Formula; Symmetry; Functional; Result
FeY2Ge2; C2/m, No. 12; r2SCAN; "elastic tensor component C44 63.2 GPa; elastic tensor component C55 47.7 GPa; elastic tensor component C66 70.6 GPa; elastic tensor component C15 -6.6 GPa; elastic tensor component C25 0.4 GPa; elastic tensor component C35 7.1 GPa"
Zn2Au3Cu4; P-1, No. 2; r2SCAN; "elastic tensor component C24 0.4 GPa; elastic tensor component C25 15.9 GPa; elastic tensor component C26 -2.4 GPa; elastic tensor component C34 -6.2 GPa; elastic tensor component C35 -3.6 GPa; elastic tensor component C36 -5.1 GPa"
AgLa4Te2Se; P2/m, No. 10; r2SCAN+rVV10; elastic tensor component C46 17.0 GPa
C11H10Cu2I2N2S; P-1; r2SCAN+rVV10; "elastic tensor component C45 1.1 GPa; elastic tensor component C46 -1.2 GPa; elastic tensor component C56 1.6 GPa"